Simulation summary

formula	symmetry	system	method	result	expt.
RbVF4	No. 123	-	r2SCAN+U	density 3.61 g/cm³; energy above competing phases 28 meV/atom	-
NiRh	I41/amd	-	PBE	density 10.72 g/cm³; energy above competing phases 18 meV/atom; cohesive energy 5.22 eV/atom; states at Fermi level 1.70 per eV per atom	-
Be2InF7	No. 12	-	r²SCAN	density 2.70 g/cm³; cohesive energy 4.80 eV/atom	-
Be2MnO4	No. 65	-	r2SCAN+U	density 4.14 g/cm³; energy above competing phases 105 meV/atom	-
Na2La4Cd2O9	R-3m	-	r²SCAN	density 6.02 g/cm³; energy above competing phases 83 meV/atom; cohesive energy 5.34 eV/atom	-
Re3B	No. 63	-	PBE	density 18.88 g/cm³; energy above competing phases -22 meV/atom; cohesive energy 7.65 eV/atom; states at Fermi level 0.57 per eV per atom	density 19.4 g/cm³
MoB	No. 187	-	r²SCAN	density 7.81 g/cm³; energy above competing phases 617 meV/atom; cohesive energy 5.82 eV/atom; states at Fermi level 0.85 per eV per atom	MoB (tetragonal, I41/amd): density 8.77 g/cm³ (X-ray density)
LiHoF4	No. 51	-	r2SCAN+rVV10	density 5.95 g/cm³	LiHoF4 (scheelite, I41/a): density 5.7 g/cm³ (from lattice constants)
2H-TaS2	P63/mmc	no spin	r2SCAN+rVV10	density 7.00 g/cm³; states at Fermi level 0.757 per eV per atom	TaS2 (hexagonal, P63/mmc): density 6.86 g/cm³
Pu2Tc3Ru3B4	No. 191	-	PBE	density 11.67 g/cm³; energy above competing phases 62 meV/atom; cohesive energy 6.36 eV/atom; states at Fermi level 1.16 per eV per atom	-
Ti3TlH3	No. 223	-	r²SCAN	density 7.39 g/cm³; energy above competing phases -11 meV/atom; cohesive energy 3.69 eV/atom; states at Fermi level 0.37 per eV per atom	-
La2O3Te	Cc	-	r2SCAN+rVV10	density 6.48 g/cm³; cohesive energy 6.34 eV/atom	-